Computed values

formula  symmetry  system  functional  result
GaYN2  P-4m2  -  PET-MAD-S 1.6 (machine-learned potential)  lowest optical phonon frequency at Γ (imaginary shown as negative) 178.0 cm⁻¹
Zr4CAs4  I4/mmm  -3.6% biaxial strain in the (001) plane  PET-OMat-S (machine-learned potential)  lowest optical phonon frequency at Γ (imaginary shown as negative) -31.07 cm⁻¹
VTa3O10  Amm2  +3% shear deformation between [001] and [100]  GGA-PBEsol  lowest optical phonon frequency at Γ (imaginary shown as negative) -94.13 cm⁻¹; direction-averaged optical dielectric constant 4.670; long-wavelength index of refraction (isotropic average) 2.161
ordered ZnS0.5Se0.5  P-4m2  under biaxial strain of +1.5% in the (110) plane  GGA-PBE  lowest optical phonon frequency at Γ (imaginary shown as negative) 77.88 cm⁻¹; direction-averaged optical dielectric constant 6.654; long-wavelength index of refraction (isotropic average) 2.579
SnLa2SrO6  P21/c  -  SevenNet-0 (machine-learned potential)  lowest optical phonon frequency at Γ (imaginary shown as negative) 57.41 cm⁻¹
CuSbTe2O8  Pm  -  MACE-MPA-0 (machine-learned potential)  lowest optical phonon frequency at Γ (imaginary shown as negative) -77.52 cm⁻¹
HfZrSr2O6  P4mm  -  MACE-MPA-0 (machine-learned potential)  lowest optical phonon frequency at Γ (imaginary shown as negative) 40.45 cm⁻¹
C15 Pd2Sr  Fd-3m  constrained to the SrRh2 lattice  GGA-PBEsol  lowest optical phonon frequency at Γ (imaginary shown as negative) 84.80 cm⁻¹
PtSnS4  C2/m  under biaxial strain of +3% in the (001) plane  PBE+D3(BJ)  lowest optical phonon frequency at Γ (imaginary shown as negative) 94.06 cm⁻¹
ordered Sc0.5In0.5N  R-3m  -0.75% [0001] uniaxial strain  GGA-PBEsol  lowest optical phonon frequency at Γ (imaginary shown as negative) 136.7 cm⁻¹; direction-averaged optical dielectric constant 9.089
LiBr  -  nanosheet, +0.8% equibiaxial in-plane strain  PET-OMat-S (machine-learned potential)  lowest optical phonon frequency at Γ (imaginary shown as negative) 63.00 cm⁻¹
TiWO4  Cmmm  -  GGA-PBE  lowest optical phonon frequency at Γ (imaginary shown as negative) 138.3 cm⁻¹